Calculated properties

Q: What does ωB97M-V//ωB97X-D3(BJ) give for the H-loss channel forming NHCl⁻ in DEA to gaseous NH<sub>2</sub>Cl (remark: not checked against measurements)?
A: The E<sub>th</sub> (thermochemical, 0 K) is 2.65 eV.

Task: estimate the HSE06 ΔSCF on r2SCAN+rVV10 geometries result for a C atom (in C10H24MoN3; bonded to 3 H and C; one of 6 alike) of the adsorbed product of the step Si-H* + Mo(NtBu)2(NMe2)2 → Si-Mo(NtBu)2(NMe2)* + HNMe2 on Si(100)-(2×1), with one H on each dimer atom (coverage 0.85 per nm²) (remark: its lab check passed, but had no case like this; the product may have lower forms).
Answer: carbon 1s ionisation energy referred to the adsorbate-free surface's vacuum level after calibration against a single measured line 289.57 eV

Task: estimate the r2SCAN+rVV10 result for an Al interstitial defect in rhombohedral germanium(II) telluride (remark: this charge state isn't settled).
Answer: Q<sub>Bader</sub>(Al), q = +3 1.89 e and Q<sub>Bader</sub>(Al), q = +1 1.88 e

Task: estimate the r2SCAN result for an In atom (with a share of the trapped electrons; neighbours O at 2.11, 2.18, 2.18 and 2.46 Å; nearest metal In at 2.84 Å; 4.25 Å from the defect) at interstitial H (charge -1; as a hydroxyl; nearest metals Zn at 2.4 Å, Zn at 2.5 Å, In at 2.6 Å, Zn at 3.0 Å and Ga at 3.4 Å) in amorphous InGaZnO4 (remark: a learned potential made the glass; metals trap two of the electrons, and in HSE06 such forms are almost never as stable as charge +1).
Answer: excess s-electron population in the atomic sphere over that of the same atom in the absence of the defect 0.13

Task: estimate the r2SCAN result for ZnO (P63mc) with Br on 2.78% of the O sites (1.2×10²¹ cm⁻³) (periodic array of neutral dopants, at the undoped r2SCAN lattice, no spin-orbit coupling) (remark: not checked against measurements).
Answer: valence-band shift ΔE<sub>v</sub> relative to the undoped crystal, aligned at the host cores 0.002 eV, spectral weight P<sub>Km</sub>(k) of the valence band edge state 92 %, proportion of the VBM wavefunction residing on Br 0.4 %, energy shift of the bottom of the conduction band on doping, with the cores of the host atoms lined up 0.011 eV, band-unfolding weight of the CBM state 97 % and proportion of the CBM wavefunction residing on Br 0.9 %

Q: What does r2SCAN+rVV10//rev-vdW-DF2 give for the surface reaction Al(C<sub>2</sub>H<sub>5</sub>)F_ads → Al(C<sub>2</sub>H<sub>5</sub>)_ads + F_ads on RhAl(110), Al/Rh termination (remark: this method puts whole depositions too far uphill)?
A: The Δ<sub>r</sub>E for separately adsorbed species is 0.74 eV.

Q: What does scalar-relativistic MP2 give for a two-atom system of uncharged Cu and Re in free space (lowest-lying state found, central collision (b = 0), energy in the centre-of-mass frame) (remark: not checked against measurements; lacks spin-orbit coupling, which matters here)?
A: The r<sub>min</sub>(E = 1 eV) is 1.918 Å, the r<sub>min</sub>(E = 3 eV) is 1.791 Å and the r<sub>min</sub>(E = 30 eV) is 1.341 Å.

Q: What does HSE06 give for an Ir interstitial defect in gallium mononitride (GaN) (lowest-energy configuration for each charge state) (remark: not checked against measurements)?
A: The thermodynamic transition level ε(+3/+1) relative to the valence band maximum at a hydrostatic volumetric strain of -1.5% is 1.235 eV, the thermodynamic transition level ε(+3/+1) relative to the valence band maximum at a hydrostatic volumetric strain of +1.5% is 1.123 eV, the thermodynamic transition level ε(+3/+1) relative to the valence band maximum under -2% biaxial strain in the (001) plane is 1.069 eV, the thermodynamic transition level ε(+3/+1) relative to the valence band maximum under +2% biaxial strain in the (001) plane is 1.140 eV, the CTL (+3/+1) from the valence band edge at -1% strain, [100] uniaxial loading, most favourable orientation is 1.122 eV and the CTL (+3/+1) from the valence band edge at +1% strain, [100] uniaxial loading, most favourable orientation is 1.158 eV.

Q: What does DD-r2SCAN give for a missing Hf atom in hafnium(IV) oxide (HfO<sub>2</sub>) in Pca2<sub>1</sub>, no. 29 (total magnetization (μB): 0 for q = -2, 1 for q = -3, metastable minimum for q = -2) (remark: one charge is never the lowest (negative U))?
A: The (2-/3-) charge transition level above the VBM is 1.84 eV and the (2-/3-) charge transition level below the CBM is 5.04 eV.

Task: estimate the r2SCAN result for monoclinic P21/c ZrO<sub>2</sub> with 3.12% cation-site Be doping and 1.56% of O sites vacant for charge compensation (fully relaxed, single Zr<sub>31</sub>BeO<sub>63</sub> SQS) (remark: not checked against measurements).
Answer: average ion-clamped dielectric constant ε<sub>∞</sub> 4.77

Task: estimate the scalar-relativistic ωB97M-V result for a two-atom system of uncharged He and Cr in free space (lowest-lying state found, central collision (b = 0), energy in the centre-of-mass frame) (remark: not checked against measurements).
Answer: r<sub>min</sub>(E = 1 eV) 1.652 Å, r<sub>min</sub>(E = 3 eV) 1.325 Å, r<sub>min</sub>(E = 10 eV) 1.045 Å, r<sub>min</sub>(E = 30 eV) 0.802 Å, r<sub>min</sub>(E = 100 eV) 0.543 Å and r<sub>min</sub>(E = 300 eV) 0.3659 Å

Q: What does ωB97M-V//ωB97X-D3(BJ) give for the F-loss channel forming MoO<sub>2</sub>⁻ in DEA to gaseous MoO<sub>2</sub>F (remark: not checked against measurements)?
A: The E<sub>th</sub> (thermochemical, 0 K) is 3.77 eV.

Q: What does dielectric-dependent range-separated hybrid r2SCAN give for Cd_Ga defect in a free-standing GaS monolayer (remark: such values missed their lab check)?
A: The (1+/0) charge transition level above the VBM is 1.11 eV, the (1+/0) charge transition level below the CBM is 3.19 eV, the (+1/0) charge transition level relative to the vacuum level is -6.23 eV, the (0/1-) charge transition level above the VBM is 1.76 eV, the (0/1-) charge transition level below the CBM is 2.53 eV and the (0/-1) charge transition level relative to the vacuum level is -5.57 eV.

Task: estimate the ωB97M-V//ωB97X-D3(BJ) result for gaseous GaMe3(NHMe2) (name: (dimethylamine)trimethylgallium).
Answer: C 2p contribution to the orbital from which the electron is removed in vertical ionisation 75 %, Ga 4p contribution to the orbital from which the electron is removed in vertical ionisation 11 %, H 1s contribution to the orbital from which the electron is removed in vertical ionisation 7 %, C 2s contribution to the orbital from which the electron is removed in vertical ionisation 5 % and rms radius of the hole orbital for vertical ionization 1.9 Å

Q: What does ωB97M-V//r2SCAN+rVV10 give for the reaction O-H* + Hf(NMe2)4 → O-Hf(NMe2)3* + HNMe2 (Hf(NMe2)4 = tetrakis(dimethylamido)hafnium) at a full inhibitor layer of butylphosphonic acid (bound by BuPO3H2 + OH* → PC4H10O3* + H2O; 0.7 per nm²) on methylated a-SiO<sub>2</sub> representing SiOCH, with surface densities of 2.8 nm⁻² for Si-CH<sub>3</sub> and 1.4 nm⁻² for OH (1.45 nm² periodic slab model) (remark: not checked against measurements; one patch of a glass that a learned potential made; the slab may have a lower form)?
A: The reaction energy to the adsorbed products, relative to the separated reactants is -1.88 eV and the E(separated products) − E(separated reactants) is -1.02 eV.

Task: estimate the transition-state theory on ωB97M-V//r2SCAN+rVV10 result for the reaction OH* + pyrrole → NC4H4* + H2O on amorphous Al<sub>2</sub>O<sub>3</sub> with 7.2 OH per 100 Å² of surface (supercell area 1.11 nm², p<sub>gas</sub> = 10 Pa) (remark: not checked against measurements; one patch of a glass that a learned potential made; other bonds change too; the slab has a lower form).
Answer: Arrhenius activation energy of the gaseous product's desorption step, 250 °C 0.93 eV and log10 of the rate coefficient for desorption of the gaseous product in s⁻¹ at 250 °C 7.4

Task: estimate the optB88-vdW//rev-vdW-DF2 result for CH3C(CH2)NCHC adsorbed on Si-terminated NiSi2(111) (remark: the same calculation in rev-vdW-DF2 missed its lab check).
Answer: ΔE<sub>f</sub> (vs. CH<sub>4</sub>(g), NH<sub>3</sub>(g), H<sub>2</sub>(g)) 5.93 eV

Q: What does RPBE//rev-vdW-DF2 give for PF<sub>3</sub>* on O-precovered Rh(111), 6.0 O nm⁻² (periodic surface cell of 1.01 square nanometres) (remark: the same calculation in rev-vdW-DF2 missed its lab check on clean surfaces)?
A: The surface binding energy of the adsorbate, E<sub>b</sub> (negative if bound) is -0.97 eV and the change in adsorbate binding energy from the clean surface (positive = weakened, negative = strengthened) is 0.23 eV.

Q: What does ωB97M-V//ωB97X-D3(BJ) give for gaseous NiCl2(AsH3) (name: (arsine)dichloronickel)?
A: The Ni(3d) character of the attached electron's orbital at the anion's equilibrium geometry is 90 %, the Cl(3p) character of the attached electron's orbital at the anion's equilibrium geometry is 9 % and the root-mean-square radius of the excess electron's orbital at the optimized anion geometry is 1.1 Å.

Task: estimate the rev-vdW-DF2 result for the reaction 2 Ru(C6H6)(chd)(g) + 3 SiH2I2(g) → Ru2Si3(s) + 4 C6H6(g) + 5 H2(g) + 3 I2(g) (chd: 1,3-cyclohexadiene) (remark: this method missed its lab check, putting depositions too far uphill).
Answer: electronic reaction energy ΔE<sub>r</sub> -1.62 eV, reaction Gibbs energy at 200 °C with all gaseous species at partial pressures of 1 bar -6.14 eV, reaction Gibbs energy at 300 °C with all gaseous species at partial pressures of 1 bar -6.96 eV and reaction Gibbs energy at 400 °C with all gaseous species at partial pressures of 1 bar -7.77 eV

Q: What does LC-ωPBE-D3(BJ)/SMD//B3LYP-D4 give for the aqueous cleavage of the Sn-O bond of Sn(OH)3-OGa(OH)2(H2O) (a cluster model of an oxide of In, Ga, Zn or Sn, such as IGZO or ITO) by acid hydrolysis with H3O⁺ (1 M etchant, +3 explicit H2O, hydrolytic cleavage) (remark: this method missed its lab check; the change with temperature is unreliable; the metal has fewer neighbors than in many solids, so may react far more easily than its film; the metal may hold too few waters; ωB97M-V's barriers on metals are below measured ones; forms with a further bridge, which can be much lower, were left out)?
A: The log10 k (Eyring, per bond, k in s⁻¹, 80 °C, 1 M etchant) is 6.8 and the log10 k (Eyring, per bond, k in s⁻¹, 160 °C, 1 M etchant) is 7.9.

Task: estimate the optB88-vdW//r2SCAN+rVV10 result for the reaction RuO4 → RuO3* + O* at a full inhibitor layer of benzenethiol (bound by PhSH → C6H5S* + ½ H2; 2.8 per nm²), less one molecule per cell, on bare TiN(100) (1.78 nm² cell) (remark: not checked against measurements; other bonds change too; the inhibitors move aside, over an unknown barrier).
Answer: reaction energy to the adsorbed products, relative to the separated reactants -7.00 eV

Task: estimate the r2SCAN result for an O atom (bonded to 2 In and 1 Ga; to 3 In and 1 Ga without the defect; 1.72 Å from the defect) at interstitial H (charge +1; as a hydroxyl; nearest metals In at 2.4 Å, In at 2.8 Å, In at 2.8 Å, In at 2.9 Å and Ga at 3.0 Å) in amorphous oxide with a metal composition of In:Ga:Zn = 4:1:1 (remark: such values missed their lab check; a learned potential made the glass).
Answer: ¹⁷O QCC (C_Q) -3.26 MHz and η (EFG) 0.60

Task: estimate the CCSD(T)//ωB97X-D3(BJ) result for the insertion channel of the gas-phase SiH<sub>2</sub> + SiCl(CH<sub>3</sub>)<sub>3</sub> reaction leading to CH<sub>3</sub>SiH<sub>2</sub>SiCl(CH<sub>3</sub>)CH<sub>3</sub> (remark: the same calculation in ωB97M-V missed its lab check on activation energies).
Answer: activation enthalpy at 298 K relative to the separated reactants on the singlet surface 38.7 kJ/mol